With r2SCAN, static, by perturbation theory, we obtain for K3SbO3 (space group P213, No. 198) a static Kurtz–Perry effective NLO coefficient d_KP of 0.04 pm/V and a largest static nonlinear optical coefficient d for parallel polarisations of 0.05 pm/V. Calculations on KBe2(CO3)2F (space group R3) with r2SCAN, static, by perturbation theory yield a static Kurtz–Perry effective NLO coefficient d_KP of 0.99 pm/V and a largest static nonlinear optical coefficient d for parallel polarisations of 1.44 pm/V. With r2SCAN, static, by perturbation theory, we obtain for SrK4Si3O9 (space group Ama2, No. 40) a static Kurtz–Perry effective NLO coefficient d_KP of 0.14 pm/V and a largest static nonlinear optical coefficient d for parallel polarisations of 0.24 pm/V. With r2SCAN, static, by perturbation theory, we obtain for LiBH4 (space group F-43m, No. 216) a static Kurtz–Perry effective NLO coefficient d_KP of 0.01 pm/V and a largest static nonlinear optical coefficient d for parallel polarisations of 0.01 pm/V. Calculations on TlAsS2 (space group Cc, No. 9) with r2SCAN, static, by perturbation theory yield a static Kurtz–Perry effective NLO coefficient d_KP of 32.66 pm/V and a largest static nonlinear optical coefficient d for parallel polarisations of 70.48 pm/V. Calculations on Tl3SbS4 (space group I-43m) with r2SCAN, static, by perturbation theory yield a static Kurtz–Perry effective NLO coefficient d_KP of 25.61 pm/V and a largest static nonlinear optical coefficient d for parallel polarisations of 34.99 pm/V. With r2SCAN, static, by perturbation theory, we obtain for TiBaLi2Te4 (space group I-42m, No. 121) a static Kurtz–Perry effective NLO coefficient d_KP of 67.42 pm/V and a largest static nonlinear optical coefficient d for parallel polarisations of 92.11 pm/V. Calculations on VLi3O4 (space group I-42m, No. 121) with r2SCAN, static, by perturbation theory yield a static Kurtz–Perry effective NLO coefficient d_KP of 1.73 pm/V and a largest static nonlinear optical coefficient d for parallel polarisations of 2.36 pm/V. Calculations on wurtzite AlN (space group P63mc, No. 186) with r2SCAN, static, by perturbation theory yield a static Kurtz–Perry effective NLO coefficient d_KP of 1.56 pm/V and a largest static nonlinear optical coefficient d for parallel polarisations of 3.64 pm/V. With r2SCAN, static, by perturbation theory, we obtain for SbB5As4O20 (space group I-4, No. 82) a static Kurtz–Perry effective NLO coefficient d_KP of 3.14 pm/V and a largest static nonlinear optical coefficient d for parallel polarisations of 4.29 pm/V.